HfSi on top of diamond(001) by r2SCAN with HSE06 band edges (remark: this method failed its lab check) => n-type SBH 3.82 eV, p-type SBH 1.47 eV